At the RPBE//r²SCAN+rVV10 level, the reaction SiH4(g) + H* → SiH3* + H2(g) (exchange with a surface group; the two bonds swap partners) at a surface Ge atom next to Ge on H-covered Si(001)-2×1 (2.36 nm² cell) (remark: not checked against measurements) shows an activation energy with respect to the adsorbed reactant of 2.44 eV, an energy of the transition state above the separated reactants of 2.62 eV, a backward barrier from the adsorbed products of 2.73 eV and an energetic span δE, max(E_j − E_i) with state j after state i, desorption included of 2.62 eV.
At the r²SCAN-D4/SMD//B3LYP-D4 with 12 explicit outer waters level, the aqueous equilibrium [Ni(H2O)6]²⁺ + P2O7⁴⁻ ⇌ [Ni(P2O7)(H2O)4]²⁻ + 2 H2O (ligand, in any protonation state: pyrophosphate) (remark: the same calculation in ωB97M-V/SMD missed its lab check; the method's mean absolute error on like measurements is 1.9 log units) shows a log10 of the complex formation constant at 25 °C of 14.3.
According to RPBE, a single Ir adatom at a B-type step on Ir(111) with 50% Mg in the edge row, at every other site (remark: the same calculation in r2SCAN+rVV10 missed its lab check on metal adatoms; the adatom is metastable, as it's lower once it enters or rearranges the surface; the added element's arrangement is assumed) has an atomic adsorption energy at the ascending step edge, relative to the free atom (negative if bound) of -5.636 eV.
At the rev-vdW-DF2//r²SCAN+rVV10 level, the reaction O-[C4H12NSi]* + MoCl5 → O-MoCl4* + [C4H12NSi]Cl at a full inhibitor layer of bis(dimethylamino)dimethylsilane (bound by SiMe2(NMe2)2 + H* → SiC4H12N* + C2H7N; 1.8 per nm²) on amorphous Al2O3 film surface with an areal OH density of 7.2/nm² (1.11 nm² cell) (remark: not checked against measurements; an unconfirmed saddle; one patch of a glass that a learned potential made; other bonds change too; the slab has a lower form) shows a saddle-point energy relative to the isolated reactants of 0.49 eV and an energy barrier with respect to the adsorbed state of 1.11 eV.
According to rev-vdW-DF2//r²SCAN+rVV10, the reaction WOCl4 → WOCl* + Cl* + Cl* + Cl* (in which further bonds part too) on bare tungsten(110) (1.13 nm² cell) (remark: not checked against measurements; other bonds change too) has an energy change from isolated reactants to adsorbed products, surface annealed of -6.68 eV.
According to ωB97M-V//ωB97X-D3(BJ), the reaction RhH(CO)4(g) + SiH4(g) → Rh(SiH3)(CO)4(g) + H2(g) (remark: not checked against measurements) has an activation enthalpy at 298 K relative to the separated reactants on the singlet surface of 224.7 kJ mol⁻¹.
At the r²SCAN+rVV10 level, Ga single atom on defective free-standing 1H-WS2 monolayer with a four-atom vacancy (1 W + 3 neighbouring S) cut from the upper side (remark: not checked against measurements; leaving the opening costs more) shows a ΔE‡ for passage through the sheet from the most stable site of 0.88 eV.
At the a collision-limit estimate on PBE0-D3(BJ) level, the gas-phase reaction SiF4(NHMe2) → SiF4 + HNMe2 (remark: not checked against measurements) shows an upper-bound log10 k(p→∞) at 200 °C, with k in s⁻¹ of 12.5.
At the r²SCAN+rVV10 level, an inhibitor layer of methanethiol (bound by MeSH → CH3S* + ½ H2) on bare copper(111) (1.48 nm² cell, 0.7 molecules per nm²) shows an E_vac − E_F of 4.62 eV.
According to PBEsol, PtAl2 (platinum dialuminide) [Fm-3m] (fluorite-type structure, in tension along [110], other stresses relaxed) (remark: the same calculation in r2SCAN missed its lab check; in r2SCAN an instability sets in before the peak; the crystal gives way abruptly) has a theoretical tensile strength, taken at the first true-stress peak of 23.2 GPa.
At the r2SCAN level, a Si–Si defect pair (Si_As–Si_Ga) in GaAs (gallium(III) arsenide) (charge 0, C3v symmetry, atom: the other of the defect's two Si, with 1 Si and 3 As as neighbours) shows an ω_E (stiffest axis, all other atoms clamped) of 365 1/cm, a second-highest vibrational wavenumber from the single-atom partial Hessian (all other atoms frozen) of 331 1/cm and an Einstein wavenumber along the softest principal axis (all other atoms fixed) of 331 1/cm.
According to r²SCAN-D4//ωB97X-D3(BJ), the gas-phase dissociative ionization e⁻ + ZnCl(NC4H8) → Zn(NC4H8)⁺ + Cl + 2 e⁻ (ligand: pyrrolidino) (remark: not checked against measurements) has a thermodynamic threshold (T = 0 K) of 11.42 eV.
According to ωB97M-V/SMD//B3LYP-D4 with no outer waters, the aqueous conversion of [Sr(C3H2O4)(H2O)6] (square antiprismatic, singlet, ligand bound by 2 carboxyl O) to [Sr(C3H2O4)(H2O)6] (capped trigonal prismatic, singlet, ligand bound by 1 carboxyl O) (ligand, in any protonation state: malonate) (remark: not checked against measurements) has a ΔG° at 25 °C of 9.1 kJ mol⁻¹.
At the r²SCAN-D4//ωB97X-D3(BJ) level, gaseous MoF2 (name: molybdenum difluoride) (remark: not checked against measurements) shows an ionisation energy (vertical) of 9.04 eV, an adiabatic ionisation energy of 8.89 eV and a VEA of 0.75 eV.
At the rev-vdW-DF2//r²SCAN+rVV10 level, the etch step (*O)SiF3 + HF(g) + H2O(g) → *OH + H2O(g) + SiF4(g) (HF breaking the last Si-O back bond, with H2O as the proton's relay; once the site has reacted with 2 HF) on amorphous SiO2 with a free OH density of 1.4 nm⁻² (at the Si that starts bonded to F at 1.56, F at 1.57, F at 1.58 and O at 1.59 Å, whose 1.59 Å bond breaks, 1.45 nm² cell) (remark: r2SCAN+rVV10 missed its lab check on barriers; a higher saddle may lie on the way; one patch of a glass that a learned potential made; one site of one small amorphous model; the saddle covers only a later part of the step; the surface is metastable, as it has a lower form) shows a ΔE_TS vs. isolated reactants of -0.61 eV.
At the optB88-vdW//rev-vdW-DF2 level, the reaction ScCp2* + Al(CH3)2Cl2* → Sc(CH3)Cp2* + Al(CH3)Cl2* on Al/Sc-terminated Al3Sc(111) (remark: this method puts whole depositions too far uphill) shows a reaction energy for separately adsorbed reactants and products of -0.01 eV.